Calculated properties

r²SCAN+U predicts that tetragonal potassium nickel manganese fluoride (K2NiMnF6) (I4/mmm) has a volume of 13.7 Å³/atom.
HSE06 hybrid DFT gives monoclinic sodium manganese chromium sulfide (NaMnCr3S6) (C2) a volume of 18.1 Å³/atom.